First-principles data

Formula & Case & Theory & Remark & Infrared intensity per cell for polarization perpendicular to the surface [km/mol] \\
\hline
(101)-oriented alpha-cristobalite SiO$_{2}$ with 4.9 Q3 Si-OH surface sites per nm² & band of the bend of CH bonded to two C and Ir (mixed with the rock of CH2 bonded to two C; the 8th highest in wavenumber of 8 such; one mode per cell) at the reacting site after the step O-H* + Ir(EtCp)(cod) → O-Ir(cod)* + EtCpH (cod = 1,5-cyclooctadiene), supercell cross-section 1.6 nm² & PBEsol & not checked against measurements; another conformer than in r2SCAN+rVV10; the product may have lower forms & 2.9 \\
otherwise hydrogen-terminated Si(110) surface & band of the symmetric Ge-H stretch of GeH3 bonded to Ge (one mode per cell) at the reacting site after the step Ge2H6(g) → Ge2H5* + H* (at two bonded surface atoms (bare Si and bare Si)), supercell cross-section 1.3 nm² & rev-vdW-DF2 & not checked against measurements; the product may have lower forms & 32 \\